Crystal  Symmetry  Functional  Result
Ba$_9$PdPt$_3$  P2$_1$/m, #11  DFT-r2SCAN  mean Bader basin volume V$_{Bader}$ of Ba 43.6 Å³; mean Bader basin volume V$_{Bader}$ of Pd 48.7 Å³; mean Bader basin volume V$_{Bader}$ of Pt 47.7 Å³
TlMgSbI$_6$  P312, #149  r2SCAN+rVV10  zz component of the Tl electric-field-gradient tensor in its principal axis system -1.67 ×10²¹ V/m²; η$_Q$(Tl) 0.00; zz component of the Mg electric-field-gradient tensor in its principal axis system -0.055 ×10²¹ V/m²; η$_Q$(Mg) 0.00; magnitude of C$_Q$(Mg) 0.263 MHz; max. NQR freq. (Mg) 0.079 MHz
LaBi$_2$O$_4$Se  P4/mmm, #123  DFT-r2SCAN  zz component of the Se electric-field-gradient tensor in its principal axis system -31.8 ×10²¹ V/m²; η$_Q$(Se) 0.00
Na$_3$MgIr$_2$O$_6$  C2/m, #12  r2SCAN shifted to the HSE06 gap  long-wavelength refractive index 2.45; high-frequency dielectric constant 5.98; optical birefringence (λ → ∞) 0.901; 589 nm birefringence 0.820; E$_{onset}$ (direct absorption, α = 1/μm) 1.58 eV; computed energy difference ΔE (absorption onset minus band gap) 0.00 eV
C20H19F  P-1  DFT-HSE06  computed E$_{gap}$ 3.9 eV
SnP$_2$O$_6$  Cc, #9  r2SCAN+SOC  spin splitting ΔE$_{VB}$ 3 meV; spin splitting of the conduction band 5 meV; conduction-band spin-splitting coefficient α 0.10 eV Å
Sc$_2$FeGe$_2$  C2/m, #12  DFT-r2SCAN  scandium 3d occupation number per atom 1.9; occupied Sc 3d band center relative to the Fermi level -1.91 eV; iron 3d occupation number per atom 6.8; occupied Fe 3d band center relative to the Fermi level -2.39 eV; germanium 4s occupation number per atom 1.4; occupied Ge 4s band center relative to the Fermi level -9.17 eV
Ta$_3$Sb  Pm$\bar{3}$n, #223  DFT-r2SCAN  compression modulus 199 GPa
InGeSe$_3$  P$\bar{3}$1m, #162  r2SCAN+rVV10  pressure coefficient of the band gap dE_g/dP -64.0 meV/GPa; computed volume deformation potential of the band gap a$_V$ 1.66 eV; computed direct band gap deformation potential ∂E$_g$,dir/∂ln V -1.17 eV; bulk modulus B 26.0 GPa
NbO$_2$  P2$_1$/c, #14  DFT-r2SCAN  stiffness matrix element C$_{46}$ -6.8 GPa
Ca$_3$Pd$_3$Ga$_8$  Immm, #71  DFT-r2SCAN  plasma frequency 3.78 eV; root-mean-square Fermi velocity 6.13 ×10⁵ m/s; ρλ 22.4 ×10⁻¹⁶ Ω m²; minimum unscreened plasma frequency 3.00 eV; maximum plasma energy ħω_p 4.53 eV; resistivity–mean free path product along the best axis 15.0 ×10⁻¹⁶ Ω m²
Sc$_4$Ni$_2$RhZn  R$\bar{3}$m, #166  DFT-r2SCAN  Sc 3d partial density of states at the Fermi level per eV per Sc atom 0.50; Ni 3d partial density of states at the Fermi level per eV per Ni atom 0.53; Rh 4d partial density of states at the Fermi level per eV per Rh atom 0.24; Zn 3d partial density of states at the Fermi level per eV per Zn atom 0.010
La$_6$C$_2$NF$_3$  C2/m, #12  DFT-r2SCAN  Im ε$_{inter}$ at ħω = 3 eV 4.0; Im ε$_{inter}$ at ħω = 5 eV 5.6
PbNp$_2$O$_8$  C2/m, #12  DFT-r2SCAN  E(VB) − E(VB−1) 0.16 eV
Bi$_2$RhS$_4$  C2/m, #12  DFT-r2SCAN  Bi 6s partial density of states at the Fermi level per eV per Bi atom 0.007; Bi 6p partial density of states at the Fermi level per eV per Bi atom 0.15; Rh 4d partial density of states at the Fermi level per eV per Rh atom 0.43; S 3p partial density of states at the Fermi level per eV per S atom 0.097
CaLa$_2$Sb$_2$  P4/mbm, #127  r2SCAN+rVV10  resistivity–mean free path product along the worst axis 105 ×10⁻¹⁶ Ω m²